DFT results

aqueous species WO₃(C₆H₄NO₂)(OH)²⁻, octahedral, singlet, ligand bound by 1 carboxyl O and 1 ring N; ligand, in any protonation state: picolinate
functional: B3LYP-D4/C-PCM with 12 explicit outer waters
mean bond length from W to the ligand's carboxyl O: 2.201 Å
mean bond length from W to the ligand's ring N: 2.369 Å
mean bond length from W to oxo: 1.792 Å
mean bond length from W to hydroxide: 2.036 Å
number of hydrogen bonds donated to the outer waters: 1
number of hydrogen bonds accepted from the outer waters: 9